Simulation summary

## LaPdGa₂Ge (C2)
SevenNet-0 (machine-learned potential) results
atomic volume: 20.1 A^3/atom

## Zr₃C₂ (R3̄m), (112̄0) surface, 5.0 Å thick film
DFT (PBEsol) results
density of states N(E) averaged over approximately EF ± 0.2 eV: 0.778 states/eV per atom

## CsFe₂Se₃ (Cmcm), (110) surface, 7.4 Å thick film
SevenNet-l3i5 (machine-learned potential) results
E_surf: 0.05 J/m2

## La6Ag5Al (Cmmm)
DFT (r2SCAN) results
E_form: -0.28 eV/atom

## CoNi2InSb (P-6m2), neutral Sb vacancy, 30-atom cell, from the pure elements
DFT (r2SCAN) results
remark: doubtful: the cells may be in different spin or electronic states, so their differences needn't come from the stated change
formation energy E_f: 0.67 eV

## Nb₄NiPt₃Si₈ (I4̄2m)
DFT (PBEsol) results
E_form: -0.61 eV/atom

## In2GaP2Sb (Cm), (010) surface, 8.4 Å film
HSE12s results
electron affinity: 3.73 eV

## TiFe₃C (Pm3̄m), niobium atom occupying a titanium lattice site, site fraction 1/8
r2SCAN+rVV10 results
density of states N(E) averaged over approximately EF ± 0.4 eV: 0.539 states/eV per atom

## LiLa₂FeO₆ (R3̄), neutral lithium self-interstitial, 40-atom supercell, referenced to the pure elements
r2SCAN+rVV10 results
remark: not the ground state; doubtful: it includes the strain energy of another functional's geometry
formation energy E_f: -0.14 eV

## LaRh₆Ge₄ (P6̄m2), neutral germanium monovacancy (9-fold site), 33 atoms/cell
rev-vdW-DF2 results
density of states N(E) averaged over approximately EF ± 0.4 eV: 0.577 states/eV per atom

## ordered Ga₂.₅Al₀.₅N₂As (Cm), neutral gallium monovacancy (site 3 of 5), 36-atom supercell, referenced to the pure elements
optB88-vdW results
remark: doubtful: it includes the strain energy of another functional's geometry
formation energy E_f: 2.23 eV

## HfTaNiSi₂ (C2/m), (010) surface, 5.7 Å thick film
r2SCAN+rVV10 results
remark: doubtful: it includes the strain energy of another functional's geometry
E_surf: 2.83 J/m2

## RhCu₂ (P3̄m1), (0001) surface, 18.8 Å thick film
DFT (r2SCAN) results
density of states N(E) averaged over approximately EF ± 0.2 eV: 0.846 states/eV per atom

## Ta2RhC (R-3m), neutral C vacancy, 28-atom cell, from the pure elements
hybrid DFT (HSE06) results
remark: doubtful: it includes the strain energy of another functional's geometry
formation energy E_f: 2.72 eV

## Ag₂In₂SO₃ (Pm), neutral silver monovacancy (next to 2 O), 32-atom supercell, referenced to the pure elements
hybrid DFT (HSE06) results
remark: doubtful: it includes the strain energy of another functional's geometry
formation energy E_f: 0.76 eV

## ordered PbS₀.₂Te₀.₈ (C2/m), (010) surface, 9.0 Å thick film
DFT (PBEsol) results
ionization potential (IP): 4.63 eV

## orthorhombic zinc silicon nitride, indium atom occupying a silicon lattice site, site fraction 1/8
DFT (PBEsol) results
calculated largest energy gap near the Fermi level: 2.730 eV
calculated E_LUMO − E_HOMO: 0.000 eV

## CdSnAsP (I2₁2₁2₁)
DFT (PBEsol) results
density of states N(E) averaged over approximately EF ± 0.4 eV: 0.091 states/eV per atom
ΔH_mix relative to CdSnAs₂ (P4̄m2) and CdSnP₂ (P4̄m2): 1.368 meV atom⁻¹

## Fe₃Co₄NiB₄ (Cmm2), neutral iron antisite on the cobalt site (next to 4 B, 3 Co, 5 Fe and 3 Ni), 36-atom supercell, referenced to the pure elements
DFT (r2SCAN) results
formation energy E_f: -0.05 eV

## ordered Cd₀.₈Hg₀.₂S (Imm2), (100) surface, 8.3 Å thick film
DFT (LDA) results
electron affinity: 4.78 eV

## TaNb2WSe8 (Pmm2), neutral O interstitial, 24-atom cell
HSE06+D3(BJ) results
remark: doubtful: the cells may differ in a second way, such as a distortion that only some of them made, so their differences needn't come from the stated change
density of states N(E) averaged over approximately EF ± 0.4 eV: 0.267 states/eV per atom

## La5Ge2Te (Fmmm), neutral Ge-on-Te antisite, 32-atom cell, from the pure elements
TM results
remark: doubtful: it includes the strain energy of another functional's geometry
formation energy E_f: 1.49 eV

## Hf₂RhZn (P4/mmm), (110) surface, 7.0 Å thick film
DFT (PBEsol) results
WF: 4.20 eV

## VSe2 (P-6m2), sheet, 4 layers
r2SCAN+D3(BJ) results
maximum spin magnetic moment on a single atom: 1.109 Bohr magnetons

## NaSrRhF₆ (P312)
hybrid DFT (HSE06) results
E_form: -2.85 eV/atom

## ordered PbSnSe₀.₅STe₀.₅ (Amm2)
PBE0-1/3 results
calculated band-gap energy: 1.28 eV

## Sc3Ag3Te2Se4 (C2/m)
DFT (r2SCAN) results
remark: doubtful
electron effective mass m*: 0.64 m_e

## Co₂Hf₃Ge₄ (C2/m)
DFT (PBEsol) results
remark: without LO-TO splitting
highest-frequency Γ mode without LO–TO splitting: 318 1/cm

## InMnF₃ (Ama2)
TASK results
remark: not the ground state
magnetization M: 1.00 μB per atom

## iron germanium telluride (Fe₃GeTe₂) (P6₃/mmc), neutral iron monovacancy (11-fold site), 36 atoms/cell
rVV10 results
density of states N(E) averaged over approximately EF ± 0.4 eV: 0.823 states/eV per atom
electron spin polarization in an energy window around EF: -18.65 %
net spin magnetic moment per cell: 35.03 Bohr magnetons
maximum spin magnetic moment on a single atom: 2.436 Bohr magnetons

## MnAuAg (I4mm), (100) surface, 6.6 Å film
DFT (r2SCAN) results
WF: 4.09 eV

## Au₇Ag₅ (C2/m)
EAM (force field) results
lowest Γ-point phonon frequency excluding acoustic modes (imaginary reported as negative): 41.28 1/cm